Simulation summary

compound & symmetry & system & functional & remark & result \\
\hline
wurtzite GaN & P63mc & Fe on Ga's site next to In on Ga's site, net spin 4 μB at charge +1 and 5 μB at charge 0 & DFT (r2SCAN) & this method missed its lab check & E(+/0) - E_VBM 0.07 eV; donor ionization energy (+/0) 2.30 eV \\
Si & - & O-F pair (Oᵢ–Fᵢ), net spin 1 μB at charge 0 and 0 μB at charge -1, in a metastable form at charge 0 & DD-r2SCAN & one charge is never the lowest (negative U) & acceptor ionization energy (0/-) 0.27 eV; E_CBM - E(0/-) 0.88 eV \\
rhombohedral Bi2Te3 & R-3m & Cd on Bi's site & r2SCAN+rVV10 with HSE06 band edges + a hydrogenic model with r2SCAN's band mass & spin-orbit coupling matters here, and is left out; this method missed its lab check & acceptor ionization energy (0/-) 0.00 eV; E_CBM - E(0/-) 0.84 eV \\
Co atom dissolved interstitially in amorphous Ga₂O₃ & - & mean over cells' lowest sites & DD-PBE0 on r2SCAN geometries & not checked against measurements; a learned potential made the glass; this method may prefer other sites & E(3+/2+) - E_VBM 1.71 eV \\
PbZrO₃ & Pbam & Ge on the Pb site, on the 4g site with 4 O neighbours at a mean 2.50 Å & G0W0@r2SCAN + r2SCAN relaxation energies & the host's gap is unsure; not converged with the cell's size; not checked against measurements & E(2+/0) - E_VBM 1.79 eV \\
rhombohedral perovskite LaAlO₃ & - & vacant O site, net spin 1 μB at charge +1 and 0 μB at charge 0 & HISS & this method missed its lab check & E(+/0) - E_VBM 4.59 eV; donor ionization energy (+/0) 1.57 eV \\
Ru atom dissolved interstitially in amorphous GeO₂ & - & mean over cells' lowest sites & HSE06 on r2SCAN geometries & not checked against measurements; a learned potential made the glass & E(3+/2+) - E_VBM 1.37 eV; E(2+/+) - E_VBM 2.64 eV; E(+/0) - E_VBM 3.64 eV; acceptor ionization energy (0/-) 4.03 eV \\
corundum (Al₂O₃) & - & vacancy-Y pair (Va_O–Y_Al), net spin 0 μB at charge 0 and 1 μB at charge -1 & DD-r2SCAN & - & acceptor ionization energy (0/-) 7.99 eV; E_CBM - E(0/-) 2.16 eV \\